Computed values

compound, symmetry, case, method, calculated bandgap energy [eV]
Ba1 Cl6 In1 Li1, P312, -, HISS, 5.88
Ni1 Sb1 Te1, P2_13, "(001) facet, 6.3 Å thick film", LDA, 0.00
Mo3Al8, C2/m, "(100) surface, 9.0 Å film", LDA, 0.00
InGaS2, P21/m, "(010) surface, 11.0 Å film", HISS, 1.87
Ag1 W6, R-3, "(10-11) facet, 7.8 Å thick film", HSE06, 0.00
H6 Ru1 Sr2, Fm-3m, "(110) facet, 8.0 Å thick film", HSE06, 2.85
Be1 Na1 P1, P-6m2, "(11-20) facet, 20.1 Å thick film", HSE12s, 1.07
Mo3 Nb2 Ti1, Amm2, "(010) facet, 9.1 Å thick film", r²SCAN+D3(BJ), 0.00